First-principles data

| Compound | Space group | System | Functional | Average volume per atom [Å3/atom] |
|---|---|---|---|---|
| SiBiTe3 | P-31m | - | HSE06+D3 | 33.9 |
| GeSiCSn | Cc | at a pressure of 5 GPa | PET-MAD-S 1.6+D3(BJ) (machine-learned potential) | 16.9 |
| ordered MgS₀.₅Se₀.₅ | I-42d | - | DFT (r2SCAN) | 24.4 |
| Sr2HfO4 | Pbam | +3% biaxial strain in the (001) plane | DFT (r2SCAN) | 15.5 |